Simulation summary

trigonal hafnium zirconium tantalum sulfide HfZrTaS6 (space group P3m1), P = 2 GPa; r2SCAN+D3(BJ); near-Fermi-level density of states (DOS, window half-width ≈ 0.2 eV) 0.282 states/eV per atom
tetragonal nickel indium tin antimonide Ni4InSn2Sb (space group I4/mmm); rev-vdW-DF2; near-Fermi-level density of states (DOS, window half-width ≈ 0.2 eV) 0.624 states/eV per atom
CsCl-type AlRu; HSE06; near-Fermi-level density of states (DOS, window half-width ≈ 0.2 eV) 0.510 states/eV per atom; mean Fermi velocity ⟨v_F⟩ 9.056 10⁵ m/s
rhombohedral Bi (space group R-3m), under biaxial strain of -2% in the (10-10) plane; HSE06; near-Fermi-level density of states (DOS, window half-width ≈ 0.2 eV) 0.045 states/eV per atom
Ag5Al2 (space group I4/mmm), at 2.5 GPa; optB88-vdW; near-Fermi-level density of states (DOS, window half-width ≈ 0.2 eV) 0.234 states/eV per atom
MnCoP (space group P-62m), on the lattice of MnRhP; r2SCAN; near-Fermi-level density of states (DOS, window half-width ≈ 0.2 eV) 0.520 states/eV per atom; spin polarization P close to the Fermi level -4.16 %; Voigt–Reuss–Hill shear modulus 48.86 GPa; E_Hill 110.8 GPa; C11 106.2 GPa; C12 -10.08 GPa
tetragonal intermetallic TiMn2Fe5 (space group I4/mmm), P = 2.5 GPa; r2SCAN (remark: doubtful: it relaxed to a cell whose proportions differ from the given one's by over 8%); near-Fermi-level density of states (DOS, window half-width ≈ 0.2 eV) 0.757 states/eV per atom; spin polarization P close to the Fermi level -42.96 %; largest atomic spin magnetic moment 3.548 μ_B; orbital magnetic moment of the most magnetic element 0.047 μ_B
rhombohedral magnesium tin antimonide MgSn2Sb2 (space group R-3m), cell parameters taken from MgSn2As2; HSE06; near-Fermi-level density of states (DOS, window half-width ≈ 0.2 eV) 0.241 states/eV per atom
GaSnBi (space group I4mm), -0.5% biaxial strain in the (100) plane; rev-vdW-DF2; near-Fermi-level density of states (DOS, window half-width ≈ 0.2 eV) 0.514 states/eV per atom; mean Fermi velocity ⟨v_F⟩ 10.68 10⁵ m/s
orthorhombic scandium oxide Sc4O (space group Cmce); WC; near-Fermi-level density of states (DOS, window half-width ≈ 0.2 eV) 1.678 states/eV per atom
tetragonal intermetallic TiAg (space group I4_1/amd); r2SCAN-L; near-Fermi-level density of states (DOS, window half-width ≈ 0.2 eV) 0.708 states/eV per atom; mean Fermi velocity ⟨v_F⟩ 3.451 10⁵ m/s; spin polarization P close to the Fermi level 18.85 %; largest atomic spin magnetic moment 1.147 μ_B; energy relative to the P4/mmm phase -59.85 meV/atom
hexagonal zirconium zinc antimonide Zr6ZnSb2 (space group P-62m), P = 3 GPa; PBEsol; near-Fermi-level density of states (DOS, window half-width ≈ 0.2 eV) 0.632 states/eV per atom